First-principles data

Task: estimate the rev-vdW-DF2 result for Ti(NH2)Br3 adsorbed on the N/Ti-terminated TiN(100) surface.
Answer: d_N–H of the adsorbed species 1.02 angstrom

Task: estimate the r2SCAN with HSE06 band edges result for Al on the Si site in zircon (ZrSiO4) (dopant-favourable growth limit, (Δμ_Al, Δμ_Si) = (-6.62, -7.11) eV with respect to the elements) (remark: not checked against measurements).
Answer: formation energy E_f of the defect with charge +1 for a Fermi level at the top of the valence band 3.05 eV, formation energy E_f of the defect with charge -1 for a Fermi level at the top of the valence band 3.37 eV and defect formation energy E^f for a mid-gap Fermi level 0.15 eV

Q: What does ωB97M-V//r2SCAN+rVV10 give for HfCl4 adsorbed on a full inhibitor layer of bis(dimethylamino)dimethylsilane (bound by SiMe2(NMe2)2 + H* → SiC4H12N* + C2H7N; 1.7 per nm²) on amorphous HfO2 with 6.7 OH per nm² (1.19 nm² cell) (remark: not checked against measurements; includes a rearrangement of the surface; one patch of a glass that a learned potential made)?
A: The non-dissociative adsorption energy (negative if bound) is -2.52 eV.

Q: What does scalar-relativistic MP2 give for an isolated Si⁰–Cl⁰ atom pair (spin treatment: unrestricted, state: lowest found) (remark: unlike r2SCAN's)?
A: The net number of unpaired electrons at 0.5 Å is 1.

Task: estimate the r2SCAN result for Mo interstitial in a-Zn2SiO4 (ground-state site in each structural model, averaged over models) (remark: not checked against measurements; a learned potential made the glass; charge or spin leaves the guest in some cells; an electronic state is unsure).
Answer: (+/0) level relative to the valence band maximum 2.60 eV

Q: What does r2SCAN give for the hcp Ru(0001) / Al3-terminated C15 Al2La(111) junction (stack given from the bottom upwards, 13:3 matched surface cells, coherency strain up to 1.1%, azimuthal misorientation 16° between successive crystals' close-packed rows) (remark: this method missed its lab check; an idealized interface)?
A: The work of adhesion between bottom Ru and top Al2La is 3.70 J m-2.

Task: estimate the rev-vdW-DF2//r2SCAN+rVV10 result for trimethylindium adsorbed on a full inhibitor layer of butanethiol (bound by BuSH → C4H9S* + ½ H2; 5.9 per nm²) on bare Mo(110) (1.54 nm² cell) (remark: not checked against measurements).
Answer: non-dissociative adsorption energy (negative if bound) -0.37 eV

Task: estimate the LDA result for perovskite-phase BaZrO3 ((001) film at +1% biaxial strain, space group Fmmm, pseudocubic axes a ≤ b) (remark: the same calculation in PBEsol on the r2SCAN+rVV10 structure missed its lab check; its symmetry isn't settled).
Answer: ε∞,aa 4.97, b-axis optical permittivity 4.90 and ε∞ along c 4.92

Task: estimate the r2SCAN + defect scattering theory result for a Nb substitutional in silver (Ag) in Fm-3m (remark: it's magnetic in only some functionals).
Answer: residual resistivity per atomic percent in the dilute limit 13.7 μΩ cm per at.%

Q: What does LDA give for Zn-Ti co-doped wurtzite Al0.67Sc0.33N with 4.17% Zn and 4.17% Ti on the cation sites (zero pressure, one Al28Sc16Ti2Zn2N48 SQS, single-domain state) (remark: not checked against measurements)?
A: The piezoelectric stress constant e33 is 3.13 C/m2, the piezoelectric stress constant e31 is -0.80 C/m2, the piezoelectric stress constant e15 is -0.24 C/m2 and the effective piezoelectric stress coefficient e31,f of a clamped film is -3.48 C/m2.

Task: estimate the scalar-relativistic MP2 result for an isolated pair of neutral Ti and Y atoms (lowest electronic state found, relative to the separate atoms) (remark: not checked against measurements).
Answer: pair interaction energy at an interatomic distance of 0.8 Å 314.2 eV, pair interaction energy at an interatomic distance of 0.9 Å 192.4 eV, pair interaction energy at an interatomic distance of 1 Å 122.3 eV, pair interaction energy at an interatomic distance of 1.1 Å 77.59 eV, pair interaction energy at an interatomic distance of 1.2 Å 49.14 eV and pair interaction energy at an interatomic distance of 1.3 Å 30.71 eV

Task: estimate the HSE06 result for Pb on the Si site in 4H-silicon carbide (4H, hexagonal silicon site, neutral charge state) (remark: from a small supercell, whose images affect the defect strongly).
Answer: on-site force constant of Pb along the softest direction 24.1 eV/Å², middle eigenvalue of the on-site force-constant matrix of Pb 24.8 eV/Å² and largest eigenvalue of the on-site force-constant matrix of Pb 24.8 eV/Å²

Task: estimate the scalar-relativistic ωB97M-V result for an isolated pair of neutral Al and Ar atoms (lowest electronic state found, relative to the separate atoms) (remark: not checked against measurements).
Answer: pair interaction energy at an interatomic distance of 0.125 Å 11710.2 eV, pair interaction energy at an interatomic distance of 0.15 Å 8560.6 eV, pair interaction energy at an interatomic distance of 0.2 Å 4958.2 eV, pair interaction energy at an interatomic distance of 0.25 Å 3117.9 eV, pair interaction energy at an interatomic distance of 0.3 Å 2108.8 eV and pair interaction energy at an interatomic distance of 0.35 Å 1520.6 eV

Task: estimate the LDA result for HfO2 (Pca2₁) doped with Sn at 6.25% of the cation sublattice ((111) film, 0% biaxial strain, Hf30Sn2O64 SQS cell, single domain, axis 1 = long axis, axis 3 ∥ P (fluorite reference)) (remark: not checked against measurements).
Answer: elastic constant C44 96 GPa, elastic constant C55 97 GPa and elastic constant C66 141 GPa

Q: What does r2SCAN give for (Mg, O)-codoped rock-salt GaN with 8.33% of the cations replaced by Mg and 8.33% of the anions by O (fully relaxed, single Ga44Mg4N44O4 SQS) (remark: the same calculation in r2SCAN+rVV10 missed its lab check)?
A: The E − Ewz is 791.5 meV per formula unit.

Q: What does PBE0-D3(BJ)//ωB97X-D3(BJ) (ωB97X-V for some structures) give for the gas-phase reaction Ru(C6H6) + Si(OH)4 → RuH(OSi(OH)3)(C6H6) (second reactant: a molecular model of a silanol, in a model with no Si-H; surface modeled: silica) (remark: not checked against measurements; another of the model's groups binds in the highest saddle, which may lie too low)?
A: The transition-state enthalpy relative to the separated reactants at 298 K for the triplet pathway is 21.4 kJ/mol.

Task: estimate the ωB97M-V/SMD//B3LYP-D4 result for Si-O bond breaking by H3PO4 in the water-solvated Si(CH3)3-OH cluster model of a low-permittivity organosilicate (3 additional explicit water molecules, 1 M etchant, direct pathway without adduct formation) (remark: this method missed its lab check).
Answer: reactant-complex free energy at 25 °C, referenced to the free reactants 23.1 kJ/mol and Gibbs free energy of the product complex relative to the separated reactants at 25 °C 3.4 kJ/mol

Task: estimate the RPBE//rev-vdW-DF2 result for the NiAl(110) surface reaction AlH(N(CH3)3) → Al(N(CH3)3) + H (Al/Ni termination, all species adsorbed) (remark: this method puts whole depositions too far uphill).
Answer: ΔE_rxn (species adsorbed separately) 0.01 eV

Task: estimate the RPBE//r2SCAN+rVV10 result for the vacancy left by removing a top Ga atom (originally bonded to 5 F) and 3 F on amorphous GaF3 (surface unit cell of 1.39 nm²) (remark: not checked against measurements; one site of one small amorphous model).
Answer: change in energy once the other metal atoms can change sites 0.35 eV

Task: estimate the HSE06 result for an O vacancy paired with Hf on the Si site in α-quartz silica in P3221 (charge -1, spin 1/2, about C1 symmetry, nucleus: O with 2 Si at 1.61 to 1.62 Å, 3.5 Å from the atom with the most spin) (remark: a lower, rearranged state exists).
Answer: a_iso(¹⁷O) -17.1 MHz, anisotropic part b of the ¹⁷O hyperfine interaction (A∥ = a_iso + 2b) -1.05 MHz, ¹⁷O quadrupolar coupling constant CQ -5.38 MHz, asymmetry parameter η 0.25, spin-up minus spin-down electron count in the atom's Voronoi cell 0.036 electrons and s-projected spin magnetization within the atom's PAW sphere 0.002 electrons

Task: estimate the r2SCAN-D4//ωB97X-D3(BJ) result for the gas-phase dissociative ionization e⁻ + TaOCl → TaCl⁺ + O + 2 e⁻ (remark: not checked against measurements; a ground state's spin is unsure; lacks the spin-orbit correction).
Answer: reaction threshold energy from thermochemistry at 0 K 15.45 eV

Q: What does LAK + defect scattering theory give for hydrogen displaced off-center from the aluminum lattice site in AlIr in Pm-3m (remark: not checked against measurements; may not be converged with the cell's size; spin-orbit coupling would change it)?
A: The residual resistivity per atomic percent in the dilute limit is 5.61 μΩ cm per at.%.

Q: What does LAK give for ReHfSi in P-62m (after r2SCAN structural relaxation)?
A: The ballistic-limit conductance per cross-sectional area, current crossing the (0001) plane is 0.295 ×10¹⁵ S/m², the ballistic-limit conductance per cross-sectional area, current crossing the (10-10) plane is 0.143 ×10¹⁵ S/m², the ballistic-limit conductance per cross-sectional area, current crossing the (11-20) plane is 0.149 ×10¹⁵ S/m² and the ballistic-limit conductance per cross-sectional area, current crossing the (10-11) plane is 0.273 ×10¹⁵ S/m².

Task: estimate the PBEsol on HSE06 geometries result for P on O's site in InGaZnO4 in P2/m (Ga and Zn ordered in rows, charge +2, spin 1/2, on the O site with 2 Ga and 2 Zn at a mean 2.03 Å, about C1 symmetry, nucleus: O with 1 P at 1.61 Å and 1 In at 2.20 Å, 1.61 Å from the atom with the most spin) (remark: this charge is never the stable one).
Answer: a_iso(¹⁷O) -14.8 MHz, anisotropic part b of the ¹⁷O hyperfine interaction (A∥ = a_iso + 2b) -16.6 MHz and spin-up minus spin-down electron count in the atom's Voronoi cell 0.100 electrons